Computed values

| Formula | Symmetry | Case | Functional | Remark | Result |
|---|---|---|---|---|---|
| SrCa2O3 | #164 | calcium vacancy defect (Vac_Ca), at the allowed chemical potentials that minimize its formation energy | r²SCAN with HSE06 band edges | - | formation energy for E_F in the middle of the band gap 0.83 eV |
| BaMg4Ge3 | #123 | (102) slab, terminated by Mg over Ge | DFT (r2SCAN) | - | work function Φ 3.49 eV |
| Bi2ZnZrO6 | #146 | oxygen vacancy defect (Vac_O), site multiplicity 9, Wyckoff letter b, coordinates 0.1, 0.73, 0.28 | r²SCAN with HSE06 band edges | further charges may be stable | transition level ε(2+/0) measured from the VBM 2.72 eV; transition level ε(2+/0) measured down from the CBM 1.54 eV |
| CuZnGaSe3 | #8 | (010) slab, terminated by CuZnGaSe3 over CuZnGaSe3, from the bulk band edges | hybrid DFT (HSE06) | - | EA 4.24 eV |
| stannite CuZn2InS4 | I-42m | Zn vacancy | r²SCAN with HSE06 band edges | further charges may be stable | number of unpaired electrons (q = -1) 1; number of unpaired electrons (q = -2) 0.00 |
| Bi2O2(SO4) | C2/c | Pb on Bi's site | DD-RSH-CAM | - | transition level ε(1+/1-) measured from the VBM 1.36 eV; transition level ε(1+/1-) measured down from the CBM 3.45 eV |
| monoclinic HfO2 | P21/c | Zr on Hf's site next to interstitial Li | hybrid DFT (HSE06) | some electrons of Zr_Hf–Li_i(-1) may be the host's own; some electrons of Li_i(-1) may be the host's own | binding energy of the complex for n-type limit, E_F = E_c (positive if bound) 0.22 eV |
| HgCdTe2 | P3m1 | interstitial Te | r²SCAN+rVV10 with HSE06 band edges | - | no-phonon line energy for hole trapping by the defect in charge state 0 0.33 eV; relaxation energy for hole capture in charge state 0 0.26 eV; mean energy of the phonons coupled to hole capture by a centre of charge 0 8 meV; lower-bound Huang-Rhys factor for capture of a hole by the defect with charge 0 30.4; classical activation barrier to radiationless hole capture at a centre of charge 0 0.01 eV |
| Mg2SnBi | #63 | - | r²SCAN+rVV10 | - | interlayer distance in the bulk crystal 14.66 Å; distance of closest approach between atoms of different layers 3.49 Å |
| GeAsSe | Pnna | Sb on Se's site | hybrid DFT (HSE06) | - | no-phonon line energy for hole trapping by the defect in charge state -1 1.44 eV; relaxation energy for hole capture in charge state -1 0.15 eV; mean energy of the phonons coupled to hole capture by a centre of charge -1 25 meV; lower-bound Huang-Rhys factor for capture of a hole by the defect with charge -1 6.0; classical activation barrier to radiationless hole capture at a centre of charge -1 2.81 eV; luminescence band maximum for radiative capture of a hole by the defect with charge -1 1.29 eV |
| tetragonal SrZrO3 | I4/mcm | (110) surface, ending in Sr2O2 over O, from the bulk band edges | hybrid DFT (HSE06) | - | VBM depth below vacuum 5.30 eV |
| Cu2InAlSe3S | P1 | (01-1) surface, ending in Cu over S, from the bulk band edges | DFT (r2SCAN) | - | VBM depth below vacuum 5.18 eV |
| MnB4O7 | #63 | (100) slab, terminated by O over B | r²SCAN+U | - | sphere-integrated magnetic moment of the topmost manganese atoms 4.19 Bohr magnetons |
| Co2Ni7 | P-31m | (10-11) surface, ending in half a plane of Ni over CoNi2 | DFT (r2SCAN) | - | surface formation energy 2.65 J m⁻² |
| Ag2CdSiTe4 | #121 | strontium dopant on a silver site (Sr_Ag) | hybrid DFT (HSE06) | - | transition level ε(1+/0) measured from the VBM 1.10 eV; transition level ε(1+/0) measured down from the CBM 0.01 eV |
| AgCuHgGeS4 | #82 | interstitial hydrogen atom (H_i) | hybrid DFT (HSE06) | - | transition level ε(1+/0) measured from the VBM 1.04 eV; transition level ε(1+/0) measured down from the CBM 0.00 eV |